HSE06+D3(BJ) run on ZrTiSe4 (C2/m), sheet, 1 layer finished: calculated direct gap E_g,dir = 0.623 eV
HSE06+D3 run on monoclinic ordered GaTe0.5S0.5 (C2/m) finished: calculated direct gap E_g,dir = 1.482 eV, directional harmonic mean hole mass ⟨1/m_h*⟩⁻¹ = 0.363 m_e
DFT-HSE06 run on monoclinic CdTlRbSe2 (010) (C2/m), 6.6 Å thin film finished: calculated direct gap E_g,dir = 2.353 eV
sX-LDA run on tetragonal CsBr2 (I4/mmm) finished: calculated direct gap E_g,dir = 2.969 eV
GW (G₀W₀@PBEsol) run on orthorhombic Cu2SiO3 (110) (Cmc2_1), 4.7 Å thin film finished: calculated direct gap E_g,dir = 3.740 eV
DFT-HSE06 run on monoclinic ordered Ga1.5Al0.5NAs (010) (Cm), 5.3 Å thin film finished: calculated direct gap E_g,dir = 1.693 eV
HISS+SOC run on monoclinic AuBaSbSe3 (010) (P2_1/m), 6.1 Å thin film finished: calculated direct gap E_g,dir = 1.786 eV
DFT-HSE06 run on ZrSi2O6 (C2/c) finished: calculated direct gap E_g,dir = 6.955 eV
TASK run on trigonal cesium hexafluoroplatinate(IV) (P-3m1) finished: calculated direct gap E_g,dir = 3.501 eV
r²SCAN+D3(BJ)-ATM run on monoclinic In2Ag2GeO6 (110) (C2/m), 9.4 Å thin film finished: calculated direct gap E_g,dir = 1.096 eV
DFT-r2SCAN run on SrHN (Cmcm), (001) surface, 13.6 Å film finished: calculated direct gap E_g,dir = 1.788 eV
DFT-HSE06 run on tetragonal SnPb3S2Se2 (110) (P4/mmm), 11.9 Å thin film finished: calculated direct gap E_g,dir = 1.669 eV
r²SCAN+SOC run on Sr2RuH6 (Fm-3m) finished: calculated direct gap E_g,dir = 2.565 eV
DFT-HSE06 run on tetragonal cadmium oxide (I4/mcm) finished: calculated direct gap E_g,dir = 1.901 eV; vs experiment: CdO (rocksalt, Fm-3m): smallest direct gap = 2.3 eV (optical band gap)
DFT-HSE06 run on rhombohedral CoI3 (R-3), 2D form, 3 monolayers finished: calculated direct gap E_g,dir = 1.738 eV
HISS+SOC run on orthorhombic cesium tin fluoride (010) (Pnma), 9.0 Å thin film finished: calculated direct gap E_g,dir = 5.281 eV